Calculated properties

With r²SCAN ΔSCF, we obtain for a Ga atom (neighbours O at 1.86, 1.98, 1.98, 1.98 and 2.03 Å; nearest metal In at 2.83 Å) in amorphous In-Ga oxide (In:Ga = 3:1) (defect-free, quenched sample 7) (remark: not checked against measurements; a learned potential made the glass) a core-electron binding energy shift ΔCEBE of Ga 2p from the Ga mean in the defect-free film of 0.21 eV.
With r²SCAN+rVV10, we obtain for the band of the O-H stretch of hydrogen-bonded OH bonded to two Hf (the lower in wavenumber of 2 such; one mode per cell) at the reacting site after the step O-H* + MoO2Cl2 → O-MoO2Cl* + HCl on amorphous HfO2 slab bearing 6.7 OH per square nanometer of surface (1.2 nm² supercell) (remark: one small patch, and a learned potential made the glass; the product may have lower forms) a mean length of the bonds involved in the stretch of 0.972 angstrom, a bond-parallel Cartesian force constant k∥ between the two bonded atoms of 44.0 eV/Å² and a H-bond contact distance between H and Cl of 2.26 angstrom.
With r²SCAN on HSE06 geometries, we obtain for the complex formed by substitutional Mg and substitutional O in diamond (carbon) (charge 0, spin 1, about Cs symmetry, nucleus: C with 4 C at 1.53 to 1.55 Å, 6.61 Å from the atom with the most spin) (remark: the ground state is unsure) a N↑ − N↓ in the atom's Voronoi cell of 0.033 electrons.
With LAK on r²SCAN geometries, we obtain for a Zn atom (neighbours O at 1.98, 2.00 and 2.01 Å; H at 1.63 Å; nearest metal Ga at 2.77 Å; 1.63 Å from the defect) at interstitial H (charge -1; as H on metal; nearest metals Zn at 1.6 Å, Ga at 1.8 Å, Ga at 2.9 Å, Zn at 3.1 Å and Zn at 3.2 Å) in amorphous ternary oxide containing gallium and zinc in a mole ratio of 2 to 1 (remark: such values missed their lab check; a learned potential made the glass; usually not the lowest form at this charge) a ⁶⁷Zn quadrupolar coupling constant C_Q of 18.4 MHz and a quadrupolar asymmetry parameter ηQ of 0.76.
With ωB97M-V//ωB97X-D3(BJ), we obtain for the reactant-side complex (gas-phase protolysis, RuCl2(CO)3 + HCOOH → Ru(HCOO)Cl(CO)3 + HCl) (singlet state) (remark: not checked against measurements) a ΔH_298 with respect to the isolated reactants of -143.1 kJ mol⁻¹.
Calculations on HfO2:Sn (Pca2₁, Sn on 6.25% of cation sites) ((111)-oriented film at 0% biaxial strain, single Hf30Sn2O64 special quasirandom structure, lowest unconstrained polarization-switching path found for 32 formula units) with r2SCAN (remark: not checked against measurements) yield an energy barrier to polarisation reversal, ΔEb of 55.9 meV per formula unit.
With harmonic transition-state theory on r²SCAN+rVV10//rev-vdW-DF2, we obtain for the elementary step IrCl3* → IrCl2* + Cl* on B-covered Ir(111) with 21.3 preadsorbed B atoms per nm² (1.03 nm² surface supercell) (remark: the same calculation in rev-vdW-DF2 missed its lab check on clean surfaces' barriers; the surface itself rearranges; it may split as it lands; the barrier may be too high, as the path starts above the reactants' lowest state; the saddle has no imaginary mode on a rigid slab; the search may have missed a lower arrangement of the layer; may be too fast, as any rise to the separated fragments isn't counted) a log10 of the forward rate constant in s⁻¹ at 200 °C of 8.0, a log10 of the forward rate constant in s⁻¹ at 300 °C of 8.7 and a log10 of the forward rate constant in s⁻¹ at 400 °C of 9.3.
Calculations on the reaction RhCl3* + H* → RhCl2* + HCl* on Al/Rh-terminated RhAl(110) precovered with 11.9 H per nm² (1.01 nm² surface supercell) with optB88-vdW//rev-vdW-DF2 (remark: the same calculation in rev-vdW-DF2 missed its lab check on clean surfaces' barriers; the layer rearranges into a higher form than its reference, and a lower one may exist; the clean surface's value is doubtful) yield a coverage-induced shift of the transition-state energy from its clean-surface value, both relative to the gas phase of 1.51 eV.
With r²SCAN+rVV10, we obtain for an SnS-type monolayer of SnSiSeTe (Si and Se above, Sn and Te below) (relaxed from a polar start) (remark: not checked against measurements; the polarization's branch is taken from another method; another form is lower than the polar one) an in-plane P_2D of 481 pC/m and a Z_eff per metal atom over its polar displacement of 4.4 e.
With harmonic transition-state theory on r²SCAN+rVV10//rev-vdW-DF2, we obtain for the reaction Si2Cl6* → SiCl2SiCl3* + Cl* on Ni-terminated δ-Ni2Si(100) (axes b < a < c) precovered with 1.9 PF3 per nm² (1.05 nm² surface supercell) (remark: the same calculation in rev-vdW-DF2 missed its lab check on clean surfaces' barriers; any barrier to entering the layer is left out; may be too fast, as any rise to the separated fragments isn't counted) a log10 of the reactive uptake coefficient at 300 °C, excluding site blocking by the layer of 0.0.
Calculations on hexagonal wurtzite GaN having Ca on 18.8% of its cation sites and compensating vacancies on 6.25% of its N sites (fully relaxed Ga39Ca9N45 supercell, one special quasi-random structure) with PBEsol (remark: not checked against measurements; the gap is narrow, which makes responses unsure) yield a kt² of 4.3 %.
With r²SCAN+rVV10 on r²SCAN geometries, we obtain for an W atom inserted into amorphous Zr2Al2O7 (net charge +1, Fermi energy at midgap, cell average over ground-state sites) (remark: not checked against measurements; a learned potential made the glass) an E_sol (ref. bulk W) of 3.27 eV and an E_sol (ref. free W atom) of -5.08 eV.
With HSE06 on r²SCAN geometries, we obtain for an O atom (bonded to 3 In and 1 Zn; 2.75 Å from the defect) at an O vacancy with one H 2.6 Å away (charge -1; as H on metal; the missing O was bonded to 2 In and 2 Zn; the metals nearest to the vacant site are In at 1.6 Å, In at 1.9 Å, Zn at 2.6 Å, Zn at 2.7 Å and Zn at 2.9 Å) in amorphous 5:1:6 indium-gallium-zinc oxide (remark: such values missed their lab check; a learned potential made the glass; it may ionize in a larger cell; metals trap two of the electrons, and in HSE06 such forms are almost never as stable as charge +1) a C_Q (e²qQ/h) of ¹⁷O of 1.82 MHz.
Calculations on an O atom (bonded to 3 Ga; 2.89 Å from the defect) at an O vacancy holding one H (charge +1; as H on metal; the missing O was bonded to 3 Ga; nearest metals Ga at 1.7 Å, Ga at 2.1 Å, Ga at 2.2 Å, Ga at 3.4 Å and Ga at 3.6 Å) in amorphous ternary oxide containing indium and gallium in a mole ratio of 1 to 5 with r2SCAN (remark: such values missed their lab check; a learned potential made the glass; the structure isn't a minimum in HSE06) yield a C_Q (e²qQ/h) of ¹⁷O of 6.11 MHz and a quadrupolar asymmetry parameter ηQ of 0.27.
Calculations on the reaction Mn(PF3)* + PF3(g) → Mn(PF3)2* at a top Mn atom (originally bonded to 5 Cl) on MnCl2(10-14) (1.58 nm² cell) with rev-vdW-DF2//r²SCAN+rVV10 (remark: not checked against measurements; a state may be metastable) yield an energy change on ligand uptake of 0.40 eV.
Calculations on a near-interface Si dangling bond with three O back-bonds at SiO2/Si(110) (4.3 Å into the amorphous SiO2 from interface 2, total charge 0, reaction: Si-H + H′2 → Si-H′ + HH′) with HSE06 (remark: one path at one site in one model; this method missed its lab check) yield an energy of the reaction's starting structure, taking the isolated uncharged passivated site plus H2 in vacuum as zero of 0.27 eV and an E_final − [E(isolated neutral passivated site) + E(H2, gas)] of 0.17 eV.
With RPBE//rev-vdW-DF2, we obtain for the reaction ScCp3* → Sc(cyclo[CCHCHCHCH])Cp2* + H* on Al/Sc-terminated Al3Sc(111) precovered with 6.9 CH3 per nm² (2.03 nm² surface supercell) (remark: the surface itself rearranges; the layer rearranges into a higher form than its reference, and a lower one may exist; it binds differently on the clean surface) a coverage-induced shift of the transition-state energy from its clean-surface value, both relative to the gas phase of 1.77 eV.
Calculations on randomly placed Ga atoms on Al sites in CuAl2 (I4/mcm) (24.8 per 100 lattice sites, or 37% of the Al sites) with PBEsol yield a typical spacing from one gallium atom to the closest other gallium atom of 2.87 angstrom, a typical shortest Ga–Cu distance for each Ga atom of 2.56 angstrom, a typical shortest Ga–Al distance for each Ga atom of 2.69 angstrom, a typical spacing from one copper atom to the closest other copper atom of 2.42 angstrom, a typical shortest Cu–Al distance for each Cu atom of 2.54 angstrom and a typical spacing from one aluminum atom to the closest other aluminum atom of 2.73 angstrom.
With r2SCAN, we obtain for H_i near the Al2O3/Al0.25Ga0.75N(0001) interface (N-face (000-1) Al0.25Ga0.75N against a-Al2O3, interface 2, 4.6 Å into the amorphous side, neighbours 1 O (charge +1) or 1 Al (charge -1)) (remark: one site in one model; its depth differs with its charge; the same calculation in HSE06 missed its lab check) a thermodynamic charge transition level ε(+1/-1) referenced to the Al0.25Ga0.75N valence band maximum of 2.51 eV.
Calculations on a surface Al atom (bonded to 9 Al, and to O of the adsorbate; level with the adsorbate-free surface's top heavy atom) beside reacted W(CO)6 (split into C6O5W (on Al) and O (on Al)) on Al(111) (clean surface) (coverage = 0.91/nm2) with r²SCAN on r²SCAN+rVV10 geometries (remark: other products may be lower) yield a ground-state Bader charge of Al of 0.70 e and an atoms-in-molecules (AIM) charge on Al with the core vacancy present and its charge counted of -0.54 e.
Calculations on the aqueous cleavage of the B-O bond of [BF3-OSiH3]⁻ (a cluster model of borosilicate glass) by water (helped by H3PO4) (direct reaction in 1 M etchant without forming an adduct, 3 extra explicit solvent waters) with ωB97M-V/SMD//B3LYP-D4 (remark: this method missed its lab check) yield a ΔG(separated reactants → reactant complex) at 25 °C of 11.8 kJ mol⁻¹, a Gibbs free energy of the TS relative to separated reactants, B-O formation with B-O cleavage and H transfer, at 25 °C of 121.3 kJ mol⁻¹ and a product-complex free energy at 25 °C, referenced to the free reactants of 21.5 kJ mol⁻¹.
Calculations on C at the Σ5 (310)[001] symmetric tilt grain boundary in bcc Ta (one solute atom per 1.04 nm²) with r2SCAN (remark: this method missed its lab check) yield a lowest segregation energy, referenced to an interstitial site in bulk Ta (negative values favour segregation) of -0.88 eV.
With rev-vdW-DF2//r²SCAN+rVV10, we obtain for the reaction N(surface) + 3 HCl(g) → 3 Cl(surface) + NH3(g) on initially bare cubic TaN(100), after replacing 2.6 N per nm² by 3 Cl each (0.77 nm² cell) (remark: not checked against measurements; r2SCAN+rVV10's magnetism here may be an artefact; the starting surface has a lower form) an integral reaction energy at this coverage, averaged from zero coverage of -4.09 eV and an average reaction energy from 1.3 per nm² to this coverage of -3.96 eV.
With r²SCAN+rVV10, we obtain for the reaction Mg-O + HF → Mg-F + H-O of one molecule with one Mg-O bond in CaMgSi2O6 in the amorphous state (one representative scissile bond (1.97 Å), attacked Mg centre bound to 4 O, leaving-group O bound to 1 Si and 2 Mg at 112° and 125° to the scissile bond) (remark: this method missed its lab check on reaction energies; a learned potential made the glass; other bonds change too; the search is unsure in glasses with a metal; the molecule falls apart with no barrier; the attacked bond doesn't fully break) a ΔG of reaction at 25 °C, 1 bar per gas of 0.11 eV, a ΔG of reaction at 400 °C, 1 bar per gas of 0.71 eV and a ΔG of reaction at 900 °C, 1 bar per gas of 1.48 eV.
Calculations on a C atom (bonded to H and 2 C; C-C 1.38 to 1.41 Å) of intact adsorbed Pt(MeCp)Me3 on clean GaAs(110) slab (coverage = 0.74/nm2) with r²SCAN on r²SCAN+rVV10 geometries (remark: partly dissociated, with a bond stretched by over 18%) yield a ground-state Bader charge of C of 0.02 e, an atoms-in-molecules (AIM) charge on C with the core vacancy present and its charge counted of -1.24 e and an adsorbate Bader electron gain in the core-hole state (overstates charge transfer) of 0.25.
With r²SCAN with half a core hole, we obtain for an O atom (neighbours Zn at 1.88 Å (which has 4 O), In at 2.07 Å (5 O), In at 2.09 Å (6 O)) in amorphous 2:3:1 indium-gallium-zinc oxide (pristine structure from quench run 4, 1 eV line broadening, absolute energy scale set by the measured peak of ZnO) (remark: not checked against measurements; a learned potential made the glass) a peak absorption cross section at the oxygen K edge (1st peak out of 4) of 1.14 Mb, an O K-edge XAS peak cross-section (peak 2 of 4) of 0.66 Mb, a peak absorption cross section σ_peak at the oxygen K edge (3rd peak out of 4) of 0.74 Mb and a photoabsorption cross-section σ at O K-edge peak 4 of 4 of 0.54 Mb.
With ωB97M-V/SMD//B3LYP-D4, we obtain for the third transition state in the aqueous cleavage of the Ge-N bond of GeF3-NHGe(OH)3 (a cluster model of the oxidised surface of a nitride of Ge) by acid hydrolysis with H3O⁺ (3 further explicit waters, etchant at 1 mol/L, associative path; at this point: H transfer) a Wiberg bond order (WBO) of the germanium–nitrogen bond to the leaving group of 0.58, an intrinsic atomic orbital partial charge on the central germanium atom of 1.89 e and an intrinsic atomic orbital (IAO) charge of the departing nitrogen of -0.89 e.
With r²SCAN with semicore states, we obtain for an O atom (bonded to 2 In and 2 Zn at 1.97 to 2.15 Å) in amorphous 1:1:2 indium-gallium-zinc oxide (quenched structure 8, no defects) (remark: such values missed their lab check; a learned potential made the glass) a C_Q (e²qQ/h) of ¹⁷O of -2.15 MHz.
Calculations on the reaction Mo((CH3)3CN)2Cl2* → Mo(CH3C(CH2)(CH3)N)((CH3)3CN)Cl2* + H* on Mo(110) precovered with 2.3 (CH3)3CN per nm² (1.75 nm² surface supercell) with optB88-vdW//rev-vdW-DF2 (remark: the same calculation in rev-vdW-DF2 missed its lab check on clean surfaces' barriers; it may split as it lands) yield an Ea from the adsorbed reactant of 0.75 eV.
Calculations on a single Al adatom on monolayer h-BN under 1.5% of biaxial tension with rev-vdW-DF2 (remark: the same calculation in r2SCAN+rVV10 missed its lab check on barriers) yield an activation energy for adatom hopping along the easiest direction of 0.045 eV.
With r²SCAN with a full core hole, we obtain for an O atom (neighbours Ga at 1.83 Å (which has 4 O), Ga at 1.87 Å (5 O), Ga at 1.88 Å (4 O)) in amorphous ternary oxide containing gallium and zinc in a mole ratio of 5 to 1 (pristine structure from quench run 4, 1 eV line broadening, absolute energy scale set by the measured peak of ZnO) (remark: such values missed their lab check; a learned potential made the glass) an O K-edge onset energy (σ = 0.25 Mb) of 533.39 eV, a normalized first moment of the O K-edge XAS spectrum over 528–548 eV of 538.89 eV, a photon energy of the 1st of 2 absorption maxima at the oxygen K edge of 536.1 eV and an energy of the 2nd of 2 maxima in the oxygen K-edge X-ray absorption spectrum of 538.5 eV.
With r²SCAN+rVV10, we obtain for the reaction Si-Si + H2S → Si-SH + H-Si of one molecule with one Si-Si bond in hydrogenated amorphous silicon-carbon alloy (a-SiC:H) with 42 at.% H (model composition Si40C44H60) (at one 2.39 Å bond picked as typical, with the attacked Si bonded to 1 H, 2 C and 1 Si, and the leaving Si to 2 C and 2 Si at angles of 95°, 115° and 130° to the bond, in the product) (remark: the glass is a bond-switching model) an interatomic distance between the attacked and leaving silicon atoms of 3.62 angstrom, a d(Si–S) between the attacked atom and the S from the molecule of 2.12 angstrom, a S(molecule)–H(transferred) distance of 2.32 angstrom and a r(leaving Si···transferred H) of 1.48 angstrom.